tetragonal Fe$_2$B (space group #140) by DFT-PBEsol => lowest zone-center optical phonon frequency (negative if imaginary) 165.9 cm-1
TaNi5 (space group Cmmm), -1.5% biaxial strain in the (001) plane by EAM (force field) => lowest zone-center optical phonon frequency (negative if imaginary) 144.3 cm-1
L12 Ni$_3$Co (space group #221), +2.4% biaxial strain in the (001) plane, other dimensions held by PET-OMat-S (machine-learned potential) => lowest zone-center optical phonon frequency (negative if imaginary) 175.5 cm-1
trigonal Th$_2$NAsO (space group #156), +1.5% biaxial strain in the (0001) plane by r²SCAN+D3(BJ)-ATM => lowest zone-center optical phonon frequency (negative if imaginary) 90.07 cm-1, direction-averaged optical dielectric constant 8.513, static refractive index n(0) averaged over directions 2.918
trigonal ordered In$_{0.25}$Ga$_{0.75}$As$_{0.75}$Sb$_{0.25}$ (space group #156) by DFT (LDA) => lowest zone-center optical phonon frequency (negative if imaginary) 38.37 cm-1
cubic TiSiO$_4$ (space group #216) by DFT-PBEsol => lowest zone-center optical phonon frequency (negative if imaginary) 25.13 cm-1, direction-averaged optical dielectric constant 2.597, static refractive index n(0) averaged over directions 1.612, refractive index difference n$_e$ − n$_o$ 0.000
tetragonal Ag2ScGaSe4 (space group I-4) by PBE0 => lowest zone-center optical phonon frequency (negative if imaginary) 29.74 cm-1
Ti3Sn (space group Pm-3m), -1.6% biaxial strain in the (001) plane by DFT-PBEsol => lowest zone-center optical phonon frequency (negative if imaginary) 148.6 cm-1
orthorhombic SnMoGe$_2$ (space group #26), on the lattice of SnPbGe2 by PET-OMat-S (machine-learned potential) => lowest zone-center optical phonon frequency (negative if imaginary) 40.55 cm-1
AgFeO2 (space group I-42d) by DFT-PBEsol => lowest zone-center optical phonon frequency (negative if imaginary) 26.50 cm-1
rhombohedral ordered Sr$_{0.5}$Ca$_{0.5}$S$_{0.5}$Se$_{0.5}$ (space group #160) by DFT-r2SCAN => lowest zone-center optical phonon frequency (negative if imaginary) 120.4 cm-1, lattice thermal conductivity at room temperature, averaged over x, y and z 6.667 W/m-K, lattice contribution to the thermal conductivity normal to the c axis at room temperature 6.880 W/m-K, c-axis component of the lattice thermal conductivity tensor at room temperature 6.240 W/m-K, average κ$_L$ at room temperature (isotopically pure) 6.857 W/m-K
W (space group Pm-3n), +1.5% biaxial strain in the (001) plane, other dimensions held by DFT-PBEsol => lowest zone-center optical phonon frequency (negative if imaginary) 93.36 cm-1
orthorhombic PdPtGeSi (space group #26) by MACE-MPA-0 (machine-learned potential) => lowest zone-center optical phonon frequency (negative if imaginary) 51.69 cm-1
tetragonal ordered Rb$_2$S$_{0.5}$Se$_{0.5}$ (space group #123), +1% biaxial strain in the (001) plane by GAM => lowest zone-center optical phonon frequency (negative if imaginary) 46.98 cm-1, direction-averaged optical dielectric constant 3.276, static refractive index n(0) averaged over directions 1.810, refractive index difference n$_e$ − n$_o$ -0.001
hexagonal TiZrWN$_3$ (space group #174) by DFT-PBEsol => lowest zone-center optical phonon frequency (negative if imaginary) 209.6 cm-1, ρ$_{ab}$ (phonon-limited, 300 K) 31.34 uOhm cm, ρ$_{ph}$(300 K) along c 44.39 uOhm cm, electron-phonon mass enhancement parameter λ 0.368, electronic mean free path at room temperature 4.782 nm
NiAs-type AlP, at 8 GPa by DFT-HSE06 => lowest zone-center optical phonon frequency (negative if imaginary) 221.1 cm-1